DFT results

Task: estimate the PBEsol result for YIn3Cu4O8 in R-3m.
Answer: G_Hill 34.09 GPa, VRH Young's modulus 94.05 GPa, second-order elastic constant C11 170.6 GPa, second-order elastic constant C12 75.92 GPa, second-order elastic constant C13 107.4 GPa and second-order elastic constant C33 317.5 GPa

Q: What does PET-OMAD-S (machine-learned potential) give for PtAl7 in P-1?
A: The G_Hill is 35.21 GPa, the VRH Young's modulus is 94.56 GPa, the Hill-averaged Poisson ratio is 0.343, the longitudinal sound velocity vl (polycrystalline) is 5.351 km/s, the shear sound speed (polycrystalline) is 2.616 km/s and the Debye characteristic temperature from elastic data is 350.9 K.

Task: estimate the SevenNet-0 (machine-learned potential) result for Sc6Sn2C in Fm-3m.
Answer: G_Hill 11.94 GPa, VRH Young's modulus 33.94 GPa, second-order elastic constant C11 79.45 GPa, second-order elastic constant C12 69.01 GPa, second-order elastic constant C44 20.56 GPa and Hill-averaged Poisson ratio 0.422

Q: What does PBEsol give for BaScCuTe3 in P21/m?
A: The G_Hill is 22.05 GPa, the VRH Young's modulus is 55.85 GPa, the Hill-averaged Poisson ratio is 0.267, the longitudinal sound velocity vl (polycrystalline) is 3.416 km/s, the shear sound speed (polycrystalline) is 1.926 km/s and the Debye characteristic temperature from elastic data is 207.0 K.

Q: What does PBEsol give for FeNi2ZnN in P4/mmm?
A: The G_Hill is 85.07 GPa, the VRH Young's modulus is 224.5 GPa, the second-order elastic constant C11 is 384.8 GPa, the second-order elastic constant C12 is 136.9 GPa, the second-order elastic constant C13 is 129.5 GPa and the second-order elastic constant C33 is 316.6 GPa.

Q: What does PBEsol give for AuPO4 in I-4?
A: The G_Hill is 44.96 GPa, the VRH Young's modulus is 108.2 GPa, the second-order elastic constant C11 is 237.9 GPa, the second-order elastic constant C12 is -52.86 GPa and the second-order elastic constant C13 is 39.95 GPa.

Q: What does PBEsol give for AgH3N3C3O3Cl in R3m?
A: The G_Hill is 3.54 GPa, the VRH Young's modulus is 9.80 GPa, the second-order elastic constant C11 is 41.53 GPa, the second-order elastic constant C12 is 25.80 GPa and the second-order elastic constant C13 is 4.71 GPa.

Q: What does PET-MAD-S 1.6 (machine-learned potential) give for CdHf3N4 in Pm-3m?
A: The G_Hill is 142.6 GPa, the VRH Young's modulus is 356.4 GPa, the second-order elastic constant C11 is 483.2 GPa, the second-order elastic constant C12 is 114.0 GPa, the second-order elastic constant C44 is 119.9 GPa and the Hill-averaged Poisson ratio is 0.249.

Task: estimate the PBEsol result for Rb2NaZrOF5 in I4mm.
Answer: G_Hill 22.14 GPa, VRH Young's modulus 55.83 GPa, second-order elastic constant C11 66.49 GPa, second-order elastic constant C12 28.76 GPa and second-order elastic constant C13 23.72 GPa

Task: estimate the PET-MAD-S 1.6 (machine-learned potential) result for Cd7S4Te3 in Imm2.
Answer: G_Hill 14.30 GPa, VRH Young's modulus 39.04 GPa, highest Γ-point phonon frequency of the simulation cell 278.2 cm^-1, Hill-averaged Poisson ratio 0.365, longitudinal sound velocity vl (polycrystalline) 3.572 km/s and shear sound speed (polycrystalline) 1.648 km/s

Task: estimate the EAM (force field) result for WTi2Al in P42/mmc.
Answer: G_Hill 45.09 GPa, VRH Young's modulus 122.7 GPa, second-order elastic constant C11 273.9 GPa, second-order elastic constant C12 86.06 GPa, second-order elastic constant C13 84.57 GPa and second-order elastic constant C33 258.8 GPa

Task: estimate the SevenNet-l3i5 (machine-learned potential) result for MoTi3C2Si2 in Pmm2.
Answer: G_Hill 70.93 GPa, VRH Young's modulus 183.9 GPa, Hill-averaged Poisson ratio 0.296, longitudinal sound velocity vl (polycrystalline) 6.996 km/s, shear sound speed (polycrystalline) 3.765 km/s and Debye characteristic temperature from elastic data 528.7 K

Task: estimate the PET-MAD-S 1.6+D3(BJ) (machine-learned potential) result for Cd5ZnSe2S2Te2 in Cm.
Answer: G_Hill 15.55 GPa, VRH Young's modulus 42.35 GPa, highest Γ-point phonon frequency of the simulation cell 295.3 cm^-1, Cd5ZnSe4Te2–Cd5ZnS4Te2 mixing energy (Cm endmembers as reference) -0.337 meV atom⁻¹, Hill-averaged Poisson ratio 0.362 and longitudinal sound velocity vl (polycrystalline) 3.624 km/s

Task: estimate the SevenNet-0 (machine-learned potential) result for SrMgAu2Sn in I-4m2.
Answer: G_Hill 12.69 GPa, VRH Young's modulus 35.45 GPa, second-order elastic constant C11 67.02 GPa, second-order elastic constant C12 46.00 GPa, second-order elastic constant C13 52.11 GPa and second-order elastic constant C33 90.97 GPa

Task: estimate the PBEsol result for Sr5CaGe2O2 in I4/mmm.
Answer: G_Hill 41.95 GPa, VRH Young's modulus 99.29 GPa, highest Γ-point phonon frequency of the simulation cell 364.3 cm^-1, Hill-averaged Poisson ratio 0.183, longitudinal sound velocity vl (polycrystalline) 4.906 km/s and shear sound speed (polycrystalline) 3.055 km/s

Task: estimate the PET-OMat-S (machine-learned potential) result for MgZn2S2Te in P3m1.
Answer: G_Hill 22.21 GPa, VRH Young's modulus 58.36 GPa, second-order elastic constant C11 88.84 GPa, second-order elastic constant C12 36.77 GPa, second-order elastic constant C13 32.05 GPa and second-order elastic constant C33 91.33 GPa

Task: estimate the PET-OMAD-S (machine-learned potential) result for AlB2As2Sb in Imm2.
Answer: G_Hill 58.63 GPa, VRH Young's modulus 145.7 GPa, Hill-averaged Poisson ratio 0.243, calculated Vickers hardness (empirical relation) 8.853 GPa, longitudinal sound velocity vl (polycrystalline) 5.861 km/s and shear sound speed (polycrystalline) 3.417 km/s

Q: What does PET-OMat-S+D3(BJ) (machine-learned potential) give for Be4Zn4S7Se in P3m1?
A: The G_Hill is 43.83 GPa, the VRH Young's modulus is 111.9 GPa, the second-order elastic constant C11 is 140.5 GPa, the second-order elastic constant C12 is 56.34 GPa, the second-order elastic constant C13 is 43.93 GPa and the second-order elastic constant C33 is 185.1 GPa.

Task: estimate the PBEsol result for TiSi3C4 in Amm2.
Answer: G_Hill 113.4 GPa, VRH Young's modulus 287.0 GPa, Hill-averaged Poisson ratio 0.265, longitudinal sound velocity vl (polycrystalline) 10.20 km/s and shear sound speed (polycrystalline) 5.766 km/s

Task: estimate the Stillinger-Weber (force field) result for CdHg2S3 in Cmc21.
Answer: G_Hill 29.35 GPa, VRH Young's modulus 76.66 GPa, Hill-averaged Poisson ratio 0.306, longitudinal sound velocity vl (polycrystalline) 3.947 km/s, shear sound speed (polycrystalline) 2.086 km/s and Debye characteristic temperature from elastic data 237.4 K

Task: estimate the PET-OMAD-S (machine-learned potential) result for Zr2PtPdGe2 in P-6m2.
Answer: G_Hill 51.43 GPa, VRH Young's modulus 137.9 GPa, second-order elastic constant C11 275.8 GPa, second-order elastic constant C12 137.1 GPa, second-order elastic constant C13 124.4 GPa and second-order elastic constant C33 127.8 GPa

Q: What does PET-OMAD-S (machine-learned potential) give for Nb3Ru in Pm-3n?
A: The G_Hill is 72.07 GPa, the VRH Young's modulus is 192.1 GPa, the second-order elastic constant C11 is 326.4 GPa, the second-order elastic constant C12 is 123.9 GPa, the second-order elastic constant C44 is 57.23 GPa and the highest Γ-point phonon frequency of the simulation cell is 271.7 cm^-1.

Task: estimate the PET-MAD-S 1.6 (machine-learned potential) result for ZnCd3Se2Te2 in Amm2.
Answer: G_Hill 16.31 GPa, VRH Young's modulus 43.53 GPa, Hill-averaged Poisson ratio 0.335, longitudinal sound velocity vl (polycrystalline) 3.424 km/s, shear sound speed (polycrystalline) 1.708 km/s and Debye characteristic temperature from elastic data 183.0 K

Task: estimate the PBEsol result for LaSnSbO6 in P312.
Answer: G_Hill 55.06 GPa, VRH Young's modulus 145.5 GPa, second-order elastic constant C11 247.1 GPa, second-order elastic constant C12 125.7 GPa and second-order elastic constant C13 92.67 GPa